DFT results

[HSE] hexagonal SrCoOS [P6₃mc]: theoretical band gap = 3.43 eV
[HSE] cubic MgHg₃S₄ [P-43m]: theoretical least direct gap = 1.34 eV, theoretical band gap with spin-orbit coupling = 1.33 eV
[r2SCAN+rVV10] cubic Sc₆Pd₇Al₁₆ [Fm-3m]: shear modulus = 70 GPa, Young's modulus = 177 GPa
[r²SCAN] orthorhombic strontium orthoplumbate [Pbam]: density = 6.76 g/cm³, energy above competing phases = -41 meV/atom, cohesive energy = 4.81 eV/atom